Crystal	Symmetry	System	Functional	Remark	Result
TiO$_{2}$ in the rutile structure with Al on 2 of the Ti sites and 1 O site left vacant in 8 formula units	-	most stable of the arrangements considered, (101) epilayer, 50% of the pseudomorphic strain on IrO$_{2}$, symmetry P1, ideal rutile lattice directions	GGA-PBEsol	not checked against measurements; the film keeps a shear from its dopants' order; undoped rutile TiO2 comes out much too soft; includes local shifts around the defects	ionic polarization from formal charges 13.5 μC/cm²
gaseous Mn(OH)(Me-amd)	-	name: (N,N'-dimethylacetamidinato)(hydroxo)manganese	ωB97X-D3(BJ)	-	Mn-O distance 1.858 Å; shortest Mn-N distance (center to ligand) 2.097 Å; longest Mn-N distance (center to ligand) 2.112 Å; N-Mn-N angle 64 degrees; smallest N-Mn-O angle 142 degrees; largest N-Mn-O angle 154 degrees
amorphous oxide of In and Zn in the atomic ratio 1:2	-	In atom (with a share of the trapped electrons; neighbours O at 2.18, 2.18 and 2.24 Å; nearest metal Zn at 2.56 Å; 1.91 Å from the defect) at an O vacancy holding one H (charge -1; as H on metal; the missing O was bonded to 2 In and 2 Zn; nearest metals Zn at 1.9 Å, In at 1.9 Å, Zn at 2.4 Å, In at 2.6 Å and Zn at 3.0 Å)	HSE06 ΔSCF on r2SCAN geometries	not checked against measurements; a learned potential made the glass; it may ionize in a larger cell; metals trap two of the electrons, and in HSE06 such forms are almost never as stable as charge +1; without the cell's charged background, about 0.2 eV higher per unit of positive charge	core-level In 3d binding-energy shift (relative to its element's mean in the defect-free film) -0.49 eV
Hf	P6$_{3}$/mmc	Mn substitutional	r²SCAN	-	magnetic moment of Mn 3.97 μB; relaxation volume -6.1 Å³; shortest Mn-Hf distance 3.09 Å
gaseous CoH2	-	name: cobalt dihydride	binary-encounter-Bethe (BEB) theory on G0W0 levels//ωB97X-D3(BJ)	not checked against measurements	electron-impact ionization rate coefficient (Maxwellian electrons, kT = 2 eV) 1.8e-16 m³/s; electron-impact ionization rate coefficient (Maxwellian electrons, kT = 3 eV) 1.4e-15 m³/s; electron-impact ionization rate coefficient (Maxwellian electrons, kT = 5 eV) 8.4e-15 m³/s; electron-impact ionization rate coefficient (Maxwellian electrons, kT = 10 eV) 3.9e-14 m³/s
zinc-blende GaP	F-43m	interstitial B, charge +1, no free-carrier scattering, 1e20 defects/cm³	r2SCAN + T-matrix and Boltzmann transport	this method missed its lab check on dopants that give free carriers; the defect's scattering is probably a little low	mean phonon-defect scattering rate (0.5 THz) 0.097 ns⁻¹; mean phonon-defect scattering rate (1 THz) 2.6 ns⁻¹; mean phonon-defect scattering rate (1.5 THz) 90 ns⁻¹; mean phonon-defect scattering rate (2 THz) 80 ns⁻¹; mean phonon-defect scattering rate (3 THz) 68 ns⁻¹
hydrogen-terminated germanium (111) with one Ge-H bond per top-layer atom	-	etch step (*Ge)GeH3 + HCl(g) → *GeH + GeH3Cl(g) (HCl breaking the last Ge-Ge back bond), lateral cell size: 1.25 nm²	transition-state theory on r2SCAN+rVV10	this method missed its lab check on barriers	log10 of the rate of crossing the barrier in s⁻¹ (from the gas at 1 Torr, per free site, 25 °C) -21.0; log10 of the rate of crossing the barrier in s⁻¹ (from the gas at 1 Torr, per free site, 250 °C) -11.0; log10 of the rate of crossing the barrier in s⁻¹ (from the gas at 1 Torr, per free site, 600 °C) -5.6; log10 of the rate constant of crossing the barrier in s⁻¹ (from the adsorbed state, 25 °C) -15.2
O-doped 2H-WSe$_{2}$ (P63/mmc) with 2.08% of Se sites substituted (6.7×10²⁰ cm⁻³)	-	layered bulk, neutral dopants in a periodic supercell, undoped r2SCAN+rVV10 lattice parameters, without SOC	r2SCAN on r2SCAN+rVV10 geometries	not checked against measurements	shift of the valence band edge on doping (aligned at the host's cores) 0.041 eV; spectral weight kept by the valence band edge 96 %; share of the valence band edge on O 1.3 %; shift of the conduction band edge on doping (aligned at the host's cores) 0.040 eV; spectral weight kept by the conduction band edge 96 %; share of the conduction band edge on O 0.3 %
intergranular diffusion of H along the Σ5 (210)[001] symmetrical tilt boundary in fcc Al	-	-	RPBE	the same calculation in r2SCAN missed its lab check	segregation energy from its most stable site in bulk Al (negative if bound) -0.28 eV
Zn atom inserted into amorphous ZrSiO$_{4}$	-	charge +2, Fermi level at the gap centre, ⟨lowest-energy site⟩ averaged over the simulation cells	DD-PBE0 on r2SCAN geometries	not checked against measurements; a learned potential made the glass	solution energy (against a free Zn atom) -2.57 eV
HfO$_{2}$/SiO$_{2}$ gate stack on Si(001)	-	Hf atom (bonded to 6 O at 1.95 to 2.34 Å; 2.5 Å from the defect's centre; 0.6 Å into the amorphous HfO2 from the SiO2/HfO2 interface nearest the channel's upper face) at an O vacancy (charge +2; 1.6 Å into the amorphous HfO2 from the SiO2/HfO2 interface nearest the channel's upper face) in a stack	HSE	one small model of the interface; includes a wider rearrangement of the stack; atoms move off their sites; the defect has rebonded away from its first site	intrinsic-atomic-orbital (IAO) charge of Hf (ground state) 1.60 e
Re_Ti in a-Ti$_{47}$N$_{33}$O$_{20}$	-	arithmetic mean over sites	RPBE on r2SCAN geometries	not checked against measurements; a learned potential made the glass; the electronic state varies in some hops; sites were chosen for an easy hop of the host's atom	barrier to hop into a neighbouring Ti vacancy 1.79 eV; activation energy of the vacancy hop relative to Ti's own (barrier difference less binding) 0.87 eV